We ran DFT-r2SCAN on a neutral carbon vacancy ($\mathrm{V_{C}}$) (site 2 of 2) in Hf$_{6}$ZrC$_{3}$N$_{4}$ [C2/m] (pure-element reservoirs, 42-atom supercell) and found that its formation energy is 1.84 eV. When SnSi$_{7}$C$_{8}$ [Fmm2] is calculated with WC, the calculated widest gap near the Fermi level is 1.237 eV and the calculated gap between filled and empty levels is 1.237 eV.